First-principles data

TmNiGa4 in Cmcm
functional: r2SCAN meta-GGA
plasma frequency: 4.89 eV
root-mean-square Fermi velocity: 7.19 ×10⁵ m/s
ρ0λ product: 15.9 ×10⁻¹⁶ Ω m²
smallest principal plasma frequency: 3.66 eV
highest plasma frequency ωp in any direction: 5.72 eV
product of resistivity and electron mean free path along the most favourable axis: 12.3 ×10⁻¹⁶ Ω m²

Ba3Ge2 in P4/mbm
functional: r2SCAN meta-GGA
mean atomic volume: 37.0 Å^3/atom

ScNiRhPd in Pmmm
functional: r2SCAN meta-GGA
interband imaginary permittivity ε″ at 3 eV: 19
interband imaginary permittivity ε″ at 5 eV: 7.9

Y4Co in Fdd2
functional: r2SCAN meta-GGA
enthalpy of formation: 0.02 eV per atom

Mo3Te2Se4 in P-6m2
functional: r2SCAN+rVV10 shifted to the HSE06 gap
calculated excess of the optical onset over the energy gap: 0.62 eV
E_onset (direct absorption, α = 10/μm): 1.63 eV
optical absorption coefficient for vertical transitions at a wavelength of 589 nm: 25 per μm
η_max of an ideal 0.5 μm thick solar cell (direct transitions only): 16.9 %

In2Se5 in Cc
functional: r2SCAN+rVV10
linear pressure coefficient of Eg: 15.6 meV/GPa
calculated band gap volume deformation potential: -0.32 eV
calculated logarithmic volume derivative of the minimum direct bandgap: 0.18 eV
bulk modulus: 20.4 GPa

Y2Ti2O5Se2 in I4/mmm
functional: r2SCAN meta-GGA
4d-projected electron count per Y site in the occupied bands: 1.5
occupied Y 4d band centre relative to the VBM: -3.42 eV
3d-projected electron count per Ti site in the occupied bands: 2.0
occupied Ti 3d band centre relative to the VBM: -5.38 eV
2p-projected electron count per O site in the occupied bands: 4.9
occupied O 2p band centre relative to the VBM: -4.61 eV

LaMg4Ir2 in P42/mnm
functional: r2SCAN meta-GGA
electronic DOS at the Fermi energy: 0.33 per eV per atom

CaCo3V4O12 in P1
functional: r2SCAN+U
effective electron mass at 11° to the c direction: 5.5 m0
conduction-band effective mass 23° off the ac-plane normal: 7.8 m0
conduction-band effective mass at 28° from the a axis: 9.6 m0

BaPtSb in I41md
functional: r2SCAN+rVV10
orbital-resolved DOS at EF for Ba 5d (eV⁻¹ per Ba atom): 0.29
orbital-resolved DOS at EF for Pt 5d (eV⁻¹ per Pt atom): 0.38
orbital-resolved DOS at EF for Sb 5s (eV⁻¹ per Sb atom): 0.017
orbital-resolved DOS at EF for Sb 5p (eV⁻¹ per Sb atom): 0.67

MgMnGe2O6 in C2/c
functional: r2SCAN+U
VB1–VB2 splitting in the spin channel of the VBM: 0.03 eV

KBaPS4 in Pnma
functional: r2SCAN+rVV10
Pugh's ductility index (B/G): 2.12
longitudinal sound velocity: 3.40 km s⁻¹
transverse speed of sound: 1.83 km s⁻¹
Debye velocity: 2.04 km s⁻¹
T_Debye: 202 K
lower limit of lattice thermal conductivity: 0.43 W/m·K

Ag2SiF8 in C2/m
functional: r2SCAN meta-GGA
energy above the convex hull: 42 meV per atom
cohesion energy: 3.80 eV per atom
D_calc: 4.70 g/cc

Y2ZrIr4Ge3 in P-4m2
functional: r2SCAN meta-GGA
rigidity modulus: 50.3 GPa
E: 137 GPa
Poisson's ratio: 0.36
D_calc: 11.3 g/cc
bulk modulus: 167 GPa
universal anisotropy factor AU: 0.79

PbCuPuS3 in P21/m
functional: HSE06 hybrid DFT
calculated Eg (direct): 1.89 eV

promethium oxide in Ia-3
functional: r2SCAN meta-GGA
5d-projected electron count per Pm site in the occupied bands: 1.2
occupied Pm 5d band centre relative to the VBM: -1.74 eV
2p-projected electron count per O site in the occupied bands: 4.9
occupied O 2p band centre relative to the VBM: -1.18 eV